First-principles data

| crystal | symmetry | case | theory | remark | Hf-177 isotropic HFCC [MHz] | ¹⁷⁷Hf anisotropic hyperfine parameter b (A∥ = a + 2b) [MHz] |
|---|---|---|---|---|---|---|
| monoclinic HfO2 | P21/c, monoclinic | N interstitial defect neighboring Si at the Hf position, charge 0, spin 1/2, about C1 symmetry, nucleus: Hf with 7 O at 2.03 to 2.36 Å and 1 N at 2.77 Å, 2.77 Å from the atom with the most spin | DD-PBE0 on HSE06 geometries | this charge is never the stable one; the isotropic part lacks core polarization | 23.0 | 2.68 |